Crystal  Space group  Case  Functional  Result
GaInO2  -  freestanding sheet, 2L, parallel orientation, O eclipsing O  PBE+D3(BJ)  lattice parameter along the a axis 3.250 Å; average nearest-neighbor distance 2.038 Å; separation of the outermost nuclei along the surface normal 11.64 Å; centre-to-centre interlayer spacing 7.405 Å
Fe2NiPt  Pmmm  -  PBEsol  V/N 12.2 A^3/atom